Relaxed structures from a DFT study of atomic H adsorbed on Ir(211) precovered with 9.1 O per nm²

They can include metastable forms and reference structures, such as a clean host or a free molecule. Learned potentials proposed many of the starting structures, and made any amorphous part.

A slab (HIr72O10), relaxed in rev-vdW-DF2 with the first 36 atoms held:
83
Lattice="10.5678 0 0 -2.1136 10.3543 0 0 0 22.5" pbc="T T F"
Ir 9.511 0.863 6
Ir 7.397 2.589 6
Ir 5.284 4.314 6
Ir 3.17 6.04 6
Ir 1.057 7.766 6
Ir -1.057 9.492 6
Ir 3.523 0 6.788
Ir 1.409 1.726 6.788
Ir -0.705 3.451 6.788
Ir 7.75 5.177 6.788
Ir 5.636 6.903 6.788
Ir 3.523 8.629 6.788
Ir 5.988 0.863 7.575
Ir 3.875 2.589 7.575
Ir 1.761 4.314 7.575
Ir -0.352 6.04 7.575
Ir 8.102 7.766 7.575
Ir 5.988 9.492 7.575
Ir 0 0 8.363
Ir 8.454 1.726 8.363
Ir 6.341 3.451 8.363
Ir 4.227 5.177 8.363
Ir 2.114 6.903 8.363
Ir 0 8.629 8.363
Ir 2.466 0.863 9.151
Ir 0.352 2.589 9.151
Ir 8.806 4.314 9.151
Ir 6.693 6.04 9.151
Ir 4.579 7.766 9.151
Ir 2.466 9.492 9.151
Ir 7.045 0 9.938
Ir 4.932 1.726 9.938
Ir 2.818 3.451 9.938
Ir 0.705 5.177 9.938
Ir -1.409 6.903 9.938
Ir 7.045 8.629 9.938
Ir 9.501 0.851 10.686
Ir 7.373 2.579 10.711
Ir 5.271 4.298 10.722
Ir 3.162 6.016 10.706
Ir 1.041 7.762 10.708
Ir -1.065 9.473 10.71
Ir 1.394 10.349 11.444
Ir 1.391 1.713 11.493
Ir 9.856 3.442 11.49
Ir 7.751 5.165 11.462
Ir 5.635 6.891 11.458
Ir 3.512 8.63 11.488
Ir 5.993 0.866 12.292
Ir 3.878 2.602 12.308
Ir 1.774 4.323 12.289
Ir -0.346 6.042 12.298
Ir 8.094 7.76 12.312
Ir 5.988 9.499 12.281
Ir 10.543 0.021 13.074
Ir 8.465 1.701 13.054
Ir 6.331 3.396 13.147
Ir 2.118 6.92 13.082
Ir -0.028 8.604 13.148
Ir 4.185 5.167 13.159
Ir 2.427 0.874 13.803
Ir 0.358 2.505 13.836
Ir 8.771 4.321 13.835
Ir 4.584 7.832 13.797
Ir 2.498 9.493 13.815
Ir 6.711 6.044 13.884
Ir 7.06 0.033 14.657
Ir 4.93 1.72 14.672
Ir 2.82 3.387 14.689
Ir 9.126 6.955 14.688
Ir 7.121 8.71 14.664
Ir 0.775 5.22 14.757
H 1.875 6.6 14.769
O 7.007 4.267 14.878
O 4.888 6.152 14.852
O 0.746 9.526 14.851
O -0.484 3.635 15.26
O 6.205 1.103 15.999
O 2.089 4.528 16.03
O -0.201 6.377 16.012
O 6.267 9.864 15.955
O 4.013 2.691 16.052
O 8.257 8.026 16.057

A slab (HIr72O10), relaxed in rev-vdW-DF2 with the first 36 atoms held:
83
Lattice="10.5678 0 0 -2.1136 10.3543 0 0 0 22.5" pbc="T T F"
Ir 9.511 0.863 6
Ir 7.397 2.589 6
Ir 5.284 4.314 6
Ir 3.17 6.04 6
Ir 1.057 7.766 6
Ir -1.057 9.492 6
Ir 3.523 0 6.788
Ir 1.409 1.726 6.788
Ir -0.705 3.451 6.788
Ir 7.75 5.177 6.788
Ir 5.636 6.903 6.788
Ir 3.523 8.629 6.788
Ir 5.988 0.863 7.575
Ir 3.875 2.589 7.575
Ir 1.761 4.314 7.575
Ir -0.352 6.04 7.575
Ir 8.102 7.766 7.575
Ir 5.988 9.492 7.575
Ir 0 0 8.363
Ir 8.454 1.726 8.363
Ir 6.341 3.451 8.363
Ir 4.227 5.177 8.363
Ir 2.114 6.903 8.363
Ir 0 8.629 8.363
Ir 2.466 0.863 9.151
Ir 0.352 2.589 9.151
Ir 8.806 4.314 9.151
Ir 6.693 6.04 9.151
Ir 4.579 7.766 9.151
Ir 2.466 9.492 9.151
Ir 7.045 0 9.938
Ir 4.932 1.726 9.938
Ir 2.818 3.451 9.938
Ir 0.705 5.177 9.938
Ir -1.409 6.903 9.938
Ir 7.045 8.629 9.938
Ir 9.501 0.848 10.696
Ir 7.37 2.579 10.723
Ir 5.275 4.297 10.727
Ir 3.154 6.019 10.712
Ir 1.047 7.755 10.698
Ir -1.071 9.476 10.703
Ir 7.766 5.184 11.447
Ir 1.397 1.71 11.495
Ir 9.855 3.43 11.496
Ir 5.627 6.889 11.457
Ir 3.509 8.631 11.495
Ir 1.384 10.337 11.47
Ir 5.984 0.874 12.279
Ir 3.887 2.608 12.293
Ir 1.775 4.314 12.295
Ir -0.35 6.028 12.294
Ir 8.085 7.753 12.305
Ir 5.989 9.499 12.286
Ir 0.009 0.008 13.093
Ir 8.46 1.694 13.057
Ir 2.104 6.945 13.086
Ir -0.027 8.605 13.055
Ir 6.317 3.387 13.201
Ir 4.184 5.158 13.157
Ir 0.373 2.481 13.84
Ir 8.743 4.334 13.816
Ir 4.581 7.835 13.788
Ir 2.458 9.466 13.833
Ir 2.403 0.834 13.851
Ir 6.712 6.035 13.875
Ir 7.106 0.016 14.662
Ir 4.941 1.695 14.66
Ir 2.776 3.452 14.678
Ir -1.382 6.999 14.682
Ir 7.132 8.709 14.665
Ir 0.779 5.268 14.761
O 4.887 6.159 14.842
H 1.876 6.633 14.789
O 7.009 4.271 14.908
O -0.477 3.658 15.21
O 3.605 0.106 15.3
O 6.321 1.174 15.948
O 4.144 2.932 15.922
O -0.199 6.396 16.041
O 8.293 8.043 16.047
O 6.259 9.792 15.998
O 2.05 4.547 16.062

A slab (HIr72O10), relaxed in rev-vdW-DF2 with the first 36 atoms held:
83
Lattice="10.5678 0 0 -2.1136 10.3543 0 0 0 22.5" pbc="T T F"
Ir 9.511 0.863 6
Ir 7.397 2.589 6
Ir 5.284 4.314 6
Ir 3.17 6.04 6
Ir 1.057 7.766 6
Ir -1.057 9.492 6
Ir 3.523 0 6.788
Ir 1.409 1.726 6.788
Ir -0.705 3.451 6.788
Ir 7.75 5.177 6.788
Ir 5.636 6.903 6.788
Ir 3.523 8.629 6.788
Ir 5.988 0.863 7.575
Ir 3.875 2.589 7.575
Ir 1.761 4.314 7.575
Ir -0.352 6.04 7.575
Ir 8.102 7.766 7.575
Ir 5.988 9.492 7.575
Ir 0 0 8.363
Ir 8.454 1.726 8.363
Ir 6.341 3.451 8.363
Ir 4.227 5.177 8.363
Ir 2.114 6.903 8.363
Ir 0 8.629 8.363
Ir 2.466 0.863 9.151
Ir 0.352 2.589 9.151
Ir 8.806 4.314 9.151
Ir 6.693 6.04 9.151
Ir 4.579 7.766 9.151
Ir 2.466 9.492 9.151
Ir 7.045 0 9.938
Ir 4.932 1.726 9.938
Ir 2.818 3.451 9.938
Ir 0.705 5.177 9.938
Ir -1.409 6.903 9.938
Ir 7.045 8.629 9.938
Ir 9.508 0.844 10.698
Ir 7.38 2.581 10.698
Ir 5.272 4.302 10.727
Ir 3.168 6.023 10.704
Ir 1.041 7.76 10.704
Ir -1.067 9.478 10.727
Ir 1.409 1.714 11.458
Ir 9.851 3.437 11.489
Ir 7.738 5.174 11.459
Ir 5.635 6.889 11.455
Ir 3.507 8.611 11.496
Ir 1.395 10.351 11.456
Ir 5.995 0.863 12.294
Ir 3.874 2.59 12.308
Ir 1.76 4.324 12.295
Ir -0.343 6.041 12.297
Ir 8.103 7.765 12.307
Ir 5.987 9.499 12.295
Ir 8.453 1.725 13.05
Ir 6.327 3.402 13.142
Ir 4.185 5.15 13.146
Ir -0.018 8.582 13.146
Ir 8.408 10.331 13.142
Ir 2.12 6.913 13.171
Ir 0.326 2.615 13.802
Ir 8.839 4.294 13.803
Ir 4.589 7.812 13.803
Ir 2.51 9.51 13.804
Ir 2.466 0.87 13.867
Ir 6.698 6.044 13.868
Ir 7.065 0.027 14.658
Ir 4.919 1.751 14.677
Ir 2.829 3.434 14.683
Ir 0.677 5.136 14.664
Ir 9.136 6.912 14.681
Ir 7.074 8.62 14.677
O 0.629 0.922 14.848
O 7.119 4.254 14.848
O 4.868 6.103 14.848
H 2.148 6.955 14.778
O 0.779 9.444 14.847
O 6.247 1.177 15.965
O 1.934 4.518 16.002
O -0.181 6.256 15.993
O 6.246 9.81 15.961
O 4.006 2.745 16.056
O 8.226 7.922 16.06

A slab (HIr72O10), relaxed in rev-vdW-DF2 with the first 36 atoms held:
83
Lattice="10.5678 0 0 -2.1136 10.3543 0 0 0 22.5" pbc="T T F"
Ir 9.511 0.863 6
Ir 7.397 2.589 6
Ir 5.284 4.314 6
Ir 3.17 6.04 6
Ir 1.057 7.766 6
Ir -1.057 9.492 6
Ir 3.523 0 6.788
Ir 1.409 1.726 6.788
Ir -0.705 3.451 6.788
Ir 7.75 5.177 6.788
Ir 5.636 6.903 6.788
Ir 3.523 8.629 6.788
Ir 5.988 0.863 7.575
Ir 3.875 2.589 7.575
Ir 1.761 4.314 7.575
Ir -0.352 6.04 7.575
Ir 8.102 7.766 7.575
Ir 5.988 9.492 7.575
Ir 0 0 8.363
Ir 8.454 1.726 8.363
Ir 6.341 3.451 8.363
Ir 4.227 5.177 8.363
Ir 2.114 6.903 8.363
Ir 0 8.629 8.363
Ir 2.466 0.863 9.151
Ir 0.352 2.589 9.151
Ir 8.806 4.314 9.151
Ir 6.693 6.04 9.151
Ir 4.579 7.766 9.151
Ir 2.466 9.492 9.151
Ir 7.045 0 9.938
Ir 4.932 1.726 9.938
Ir 2.818 3.451 9.938
Ir 0.705 5.177 9.938
Ir -1.409 6.903 9.938
Ir 7.045 8.629 9.938
Ir 9.497 0.852 10.693
Ir 7.386 2.572 10.695
Ir 5.262 4.303 10.714
Ir 3.162 6.017 10.706
Ir 1.035 7.76 10.717
Ir -1.061 9.474 10.72
Ir 3.521 0.007 11.437
Ir 1.381 1.713 11.486
Ir 9.844 3.447 11.516
Ir 7.741 5.152 11.496
Ir 5.639 6.884 11.47
Ir 3.52 8.622 11.49
Ir 5.984 0.862 12.284
Ir 3.871 2.594 12.299
Ir 1.773 4.323 12.29
Ir -0.345 6.058 12.283
Ir 8.117 7.779 12.294
Ir 5.989 9.495 12.286
Ir 10.539 0.023 13.075
Ir 8.445 1.722 13.068
Ir 6.333 3.407 13.058
Ir 2.119 6.915 13.085
Ir 4.205 5.158 13.159
Ir -0.032 8.594 13.204
Ir 2.429 0.869 13.801
Ir 0.376 2.507 13.828
Ir 4.593 7.822 13.799
Ir 2.489 9.496 13.808
Ir 8.703 4.28 13.887
Ir 6.673 6.001 13.856
Ir 7.068 0.026 14.659
Ir 4.985 1.795 14.659
Ir 2.835 3.393 14.682
Ir 9.136 6.902 14.685
Ir 7.079 8.764 14.666
Ir 0.805 5.24 14.765
H 1.933 6.597 14.777
O 4.87 6.136 14.871
O 0.761 9.545 14.879
O -0.463 3.638 15.24
O 7.823 5.332 15.382
O 6.249 1.158 15.974
O 4.067 2.75 16.041
O 2.096 4.505 16.04
O -0.096 6.453 15.991
O 8.353 8.187 15.95
O 6.204 9.829 16.018

A slab (HIr72O10), relaxed in rev-vdW-DF2 with the first 36 atoms held:
83
Lattice="10.5678 0 0 -2.1136 10.3543 0 0 0 22.5" pbc="T T F"
Ir 9.511 0.863 6
Ir 7.397 2.589 6
Ir 5.284 4.314 6
Ir 3.17 6.04 6
Ir 1.057 7.766 6
Ir -1.057 9.492 6
Ir 3.523 0 6.788
Ir 1.409 1.726 6.788
Ir -0.705 3.451 6.788
Ir 7.75 5.177 6.788
Ir 5.636 6.903 6.788
Ir 3.523 8.629 6.788
Ir 5.988 0.863 7.575
Ir 3.875 2.589 7.575
Ir 1.761 4.314 7.575
Ir -0.352 6.04 7.575
Ir 8.102 7.766 7.575
Ir 5.988 9.492 7.575
Ir 0 0 8.363
Ir 8.454 1.726 8.363
Ir 6.341 3.451 8.363
Ir 4.227 5.177 8.363
Ir 2.114 6.903 8.363
Ir 0 8.629 8.363
Ir 2.466 0.863 9.151
Ir 0.352 2.589 9.151
Ir 8.806 4.314 9.151
Ir 6.693 6.04 9.151
Ir 4.579 7.766 9.151
Ir 2.466 9.492 9.151
Ir 7.045 0 9.938
Ir 4.932 1.726 9.938
Ir 2.818 3.451 9.938
Ir 0.705 5.177 9.938
Ir -1.409 6.903 9.938
Ir 7.045 8.629 9.938
Ir 9.506 0.843 10.7
Ir 7.375 2.579 10.706
Ir 5.278 4.303 10.733
Ir 3.16 6.024 10.711
Ir 1.047 7.755 10.694
Ir -1.076 9.483 10.716
Ir 7.753 5.189 11.449
Ir 1.413 1.707 11.475
Ir 9.856 3.425 11.491
Ir 5.626 6.891 11.456
Ir 3.495 8.612 11.514
Ir 1.386 10.34 11.483
Ir 5.992 0.876 12.279
Ir 3.889 2.604 12.296
Ir 1.76 4.318 12.302
Ir -0.349 6.038 12.288
Ir 8.097 7.759 12.302
Ir 5.986 9.499 12.296
Ir 8.447 1.716 13.055
Ir 4.185 5.155 13.141
Ir -0.008 8.593 13.054
Ir 6.319 3.401 13.194
Ir 2.097 6.939 13.193
Ir 8.437 10.332 13.151
Ir 0.327 2.61 13.81
Ir 8.827 4.295 13.791
Ir 4.587 7.822 13.8
Ir 2.472 9.495 13.836
Ir 2.449 0.817 13.869
Ir 6.714 6.04 13.866
Ir 7.115 0.022 14.666
Ir 4.947 1.702 14.667
Ir 2.767 3.495 14.671
Ir 0.677 5.133 14.668
Ir -1.379 6.98 14.667
Ir 7.088 8.628 14.676
O 4.877 6.113 14.837
H 2.138 7.018 14.797
O 0.626 0.923 14.877
O 7.128 4.266 14.878
O 3.68 0.097 15.357
O 6.367 1.241 15.927
O 4.13 2.968 15.906
O -0.15 6.301 15.977
O 6.26 9.769 15.995
O 1.852 4.471 16.062
O 8.265 7.954 16.053

A slab (Ir72O10), relaxed in rev-vdW-DF2 with the first 36 atoms held:
82
Lattice="10.5678 0 0 -2.1136 10.3543 0 0 0 22.5" pbc="T T F"
Ir 9.511 0.863 6
Ir 7.397 2.589 6
Ir 5.284 4.314 6
Ir 3.17 6.04 6
Ir 1.057 7.766 6
Ir -1.057 9.492 6
Ir 3.523 0 6.788
Ir 1.409 1.726 6.788
Ir -0.705 3.451 6.788
Ir 7.75 5.177 6.788
Ir 5.636 6.903 6.788
Ir 3.523 8.629 6.788
Ir 5.988 0.863 7.575
Ir 3.875 2.589 7.575
Ir 1.761 4.314 7.575
Ir -0.352 6.04 7.575
Ir 8.102 7.766 7.575
Ir 5.988 9.492 7.575
Ir 0 0 8.363
Ir 8.454 1.726 8.363
Ir 6.341 3.451 8.363
Ir 4.227 5.177 8.363
Ir 2.114 6.903 8.363
Ir 0 8.629 8.363
Ir 2.466 0.863 9.151
Ir 0.352 2.589 9.151
Ir 8.806 4.314 9.151
Ir 6.693 6.04 9.151
Ir 4.579 7.766 9.151
Ir 2.466 9.492 9.151
Ir 7.045 0 9.938
Ir 4.932 1.726 9.938
Ir 2.818 3.451 9.938
Ir 0.705 5.177 9.938
Ir -1.409 6.903 9.938
Ir 7.045 8.629 9.938
Ir 9.502 0.847 10.697
Ir 7.371 2.579 10.721
Ir 5.276 4.297 10.727
Ir 3.155 6.023 10.714
Ir 1.051 7.754 10.702
Ir -1.071 9.477 10.705
Ir 1.4 1.71 11.498
Ir 9.854 3.426 11.492
Ir 7.762 5.183 11.459
Ir 5.627 6.89 11.459
Ir 3.511 8.633 11.487
Ir 1.387 10.338 11.473
Ir 5.984 0.873 12.283
Ir 3.886 2.608 12.29
Ir 1.775 4.318 12.283
Ir -0.349 6.028 12.279
Ir 8.087 7.756 12.304
Ir 5.984 9.497 12.292
Ir 0.008 0.016 13.095
Ir 8.455 1.69 13.053
Ir 2.078 6.923 13.099
Ir -0.021 8.607 13.057
Ir 6.323 3.387 13.201
Ir 4.18 5.166 13.152
Ir 2.4 0.837 13.848
Ir 8.798 4.327 13.85
Ir 4.558 7.822 13.792
Ir 2.45 9.429 13.84
Ir 0.368 2.509 13.856
Ir 6.728 6.039 13.869
Ir 7.097 0.008 14.664
Ir 4.931 1.7 14.662
Ir 2.799 3.459 14.671
Ir 0.777 5.284 14.659
Ir -1.363 7.028 14.675
Ir 7.126 8.702 14.667
O 4.902 6.15 14.837
O 7.04 4.277 14.894
O 3.606 0.099 15.291
O -0.512 3.561 15.278
O 6.318 1.179 15.94
O 4.128 2.929 15.941
O 2.114 4.725 15.94
O -0.054 6.488 15.949
O 8.313 8.052 16.045
O 6.248 9.777 16.002
